Simulation summary

| formula | symmetry | system | functional | mean distance from P to 3 O neighbours (for the defect's P) [Å] | bond length N-P (at the defect) [Å] |
|---|---|---|---|---|---|
| alpha-quartz SiO2 | P3221 | N on O's site next to P on Si's site, charge +1, C1 symmetry | HSE06 at r2SCAN's lattice | 1.531 | 1.617 |